Computed values

When TiCoAs (space group No. 62) is calculated with DFT-r2SCAN, the ⟨V_Bader⟩(Ti) is 10.0 Å3, the ⟨V_Bader⟩(Co) is 12.1 Å3 and the ⟨V_Bader⟩(As) is 17.8 Å3.
When Sc₂AsS (space group No. 194) is calculated with DFT-r2SCAN, the ⟨V_Bader⟩(Sc) is 11.0 Å3, the ⟨V_Bader⟩(As) is 28.9 Å3 and the ⟨V_Bader⟩(S) is 26.8 Å3.
When Sc2ZrRh3Si3 (space group Amm2) is calculated with DFT-r2SCAN, the ⟨V_Bader⟩(Sc) is 10.3 Å3, the ⟨V_Bader⟩(Zr) is 13.4 Å3, the ⟨V_Bader⟩(Rh) is 19.3 Å3 and the ⟨V_Bader⟩(Si) is 16.6 Å3.
When Mn5Si3 (space group I4/mcm) is calculated with DFT-r2SCAN, the ⟨V_Bader⟩(Mn) is 11.2 Å3 and the ⟨V_Bader⟩(Si) is 15.0 Å3.
When Cs3Au2O4 (space group C2) is calculated with DFT-r2SCAN, the ⟨V_Bader⟩(Cs) is 35.8 Å3, the ⟨V_Bader⟩(Au) is 23.6 Å3 and the ⟨V_Bader⟩(O) is 15.0 Å3.
We ran r²SCAN+rVV10 on Ba3Ge2P4 (space group C2/c) and found that its ⟨V_Bader⟩(Ba) is 28.2 Å3, its ⟨V_Bader⟩(Ge) is 18.8 Å3 and its ⟨V_Bader⟩(P) is 33.6 Å3.
We ran DFT-r2SCAN on Hf₆ZnAs₂ (space group No. 189) and found that its ⟨V_Bader⟩(Hf) is 17.5 Å3, its ⟨V_Bader⟩(Zn) is 19.0 Å3 and its ⟨V_Bader⟩(As) is 24.4 Å3.
When Mo₂FeNi₃ (space group No. 194) is calculated with DFT-r2SCAN, the ⟨V_Bader⟩(Mo) is 14.7 Å3, the ⟨V_Bader⟩(Fe) is 10.7 Å3 and the ⟨V_Bader⟩(Ni) is 11.3 Å3.
We ran DFT-r2SCAN on Ti₂Mn₃Si (space group No. 194) and found that its ⟨V_Bader⟩(Ti) is 10.8 Å3, its ⟨V_Bader⟩(Mn) is 14.2 Å3 and its ⟨V_Bader⟩(Si) is 16.9 Å3.
When HfI₂Br₂ (space group No. 13) is calculated with r²SCAN+rVV10, the ⟨V_Bader⟩(Hf) is 13.6 Å3, the ⟨V_Bader⟩(I) is 43.7 Å3 and the ⟨V_Bader⟩(Br) is 40.2 Å3.
When Ir₃Zn₅ (space group No. 139) is calculated with DFT-r2SCAN, the ⟨V_Bader⟩(Ir) is 18.5 Å3 and the ⟨V_Bader⟩(Zn) is 10.6 Å3.
When Sr2Cu4BiSb3 (space group P-4m2) is calculated with DFT-r2SCAN, the ⟨V_Bader⟩(Sr) is 19.8 Å3, the ⟨V_Bader⟩(Cu) is 17.1 Å3, the ⟨V_Bader⟩(Bi) is 29.5 Å3 and the ⟨V_Bader⟩(Sb) is 30.8 Å3.
We ran DFT-r2SCAN on ordered Mg₀.₇₅Zn₀.₂₅Al₃ (space group No. 123) and found that its ⟨V_Bader⟩(Mg) is 5.8 Å3, its ⟨V_Bader⟩(Zn) is 17.3 Å3 and its ⟨V_Bader⟩(Al) is 19.6 Å3.
We ran DFT-r2SCAN on Zn₃Ti₂O₇ (space group No. 36) and found that its ⟨V_Bader⟩(Zn) is 9.3 Å3, its ⟨V_Bader⟩(Ti) is 6.8 Å3 and its ⟨V_Bader⟩(O) is 11.5 Å3.
We ran DFT-r2SCAN on Zr₃Pt (space group No. 63) and found that its ⟨V_Bader⟩(Zr) is 19.4 Å3 and its ⟨V_Bader⟩(Pt) is 27.1 Å3.
We ran DFT-r2SCAN on Mg₃TiTa₃N₈ (space group No. 166) and found that its ⟨V_Bader⟩(Mg) is 4.8 Å3, its ⟨V_Bader⟩(Ti) is 7.0 Å3, its ⟨V_Bader⟩(Ta) is 9.8 Å3 and its ⟨V_Bader⟩(N) is 14.1 Å3.
We ran DFT-r2SCAN on LaCu₃Ga₂ (space group No. 194) and found that its ⟨V_Bader⟩(La) is 23.7 Å3, its ⟨V_Bader⟩(Cu) is 14.9 Å3 and its ⟨V_Bader⟩(Ga) is 18.1 Å3.
When Y₂NiRh (space group No. 123) is calculated with DFT-r2SCAN, the ⟨V_Bader⟩(Y) is 15.1 Å3, the ⟨V_Bader⟩(Ni) is 22.0 Å3 and the ⟨V_Bader⟩(Rh) is 26.2 Å3.
When Rb₂TcBrCl₅ (space group No. 107) is calculated with r²SCAN+rVV10, the ⟨V_Bader⟩(Rb) is 26.9 Å3, the ⟨V_Bader⟩(Tc) is 12.5 Å3, the ⟨V_Bader⟩(Br) is 33.2 Å3 and the ⟨V_Bader⟩(Cl) is 29.6 Å3.
When La₂Ni₇P₄ (space group No. 31) is calculated with DFT-r2SCAN, the ⟨V_Bader⟩(La) is 20.2 Å3, the ⟨V_Bader⟩(Ni) is 11.8 Å3 and the ⟨V_Bader⟩(P) is 16.1 Å3.
We ran r²SCAN+rVV10 on C7H10NO5P (space group P-1) and found that its ⟨V_Bader⟩(C) is 9.8 Å3, its ⟨V_Bader⟩(H) is 4.5 Å3, its ⟨V_Bader⟩(P) is 3.7 Å3, its ⟨V_Bader⟩(O) is 16.1 Å3 and its ⟨V_Bader⟩(N) is 11.8 Å3.
When ScRh2B2 (space group I4/mmm) is calculated with DFT-r2SCAN, the ⟨V_Bader⟩(Sc) is 9.8 Å3, the ⟨V_Bader⟩(Rh) is 15.8 Å3 and the ⟨V_Bader⟩(B) is 9.1 Å3.
We ran r²SCAN+U+rVV10 on (NH₄)₂V(NH₃)Cl₅ (space group No. 62) and found that its ⟨V_Bader⟩(V) is 9.2 Å3, its ⟨V_Bader⟩(N) is 15.0 Å3, its ⟨V_Bader⟩(H) is 3.0 Å3 and its ⟨V_Bader⟩(Cl) is 30.1 Å3.
When ScMn₄Ge₆ (space group No. 121) is calculated with DFT-r2SCAN, the ⟨V_Bader⟩(Sc) is 12.5 Å3, the ⟨V_Bader⟩(Mn) is 12.2 Å3 and the ⟨V_Bader⟩(Ge) is 19.4 Å3.